Simulation summary

## LaMg2Si2 (space group I4/mmm)
HISS+SOC results
density of electronic states g(E) within roughly 0.2 eV on either side of the Fermi level: 0.354 states/eV per atom

## Si5C3 (space group Amm2, #38), at 16 GPa
PBEsol results
density of electronic states g(E) within roughly 0.2 eV on either side of the Fermi level: 0.271 states/eV per atom

## ordered Mg0.4Cd0.6Te (space group R-3m, #166)
r²SCAN results
density of electronic states g(E) within roughly 0.2 eV on either side of the Fermi level: 0.249 states/eV per atom

## Pt2NiSi6 (space group P-3m1, #164)
AM05 results
density of electronic states g(E) within roughly 0.2 eV on either side of the Fermi level: 0.296 states/eV per atom

## Mg3SnTe4 (space group R-3m)
BEEF-vdW results
density of electronic states g(E) within roughly 0.2 eV on either side of the Fermi level: 0.041 states/eV per atom

## HfTiRuN3 (space group I4mm, #107)
r2SCAN+SOC results
density of electronic states g(E) within roughly 0.2 eV on either side of the Fermi level: 0.237 states/eV per atom

## Ti2Nb5 (space group R-3m, #166)
HSE06 results
density of electronic states g(E) within roughly 0.2 eV on either side of the Fermi level: 1.024 states/eV per atom

## BaAg5 (space group P6/mmm, #191)
LDA results
density of electronic states g(E) within roughly 0.2 eV on either side of the Fermi level: 0.479 states/eV per atom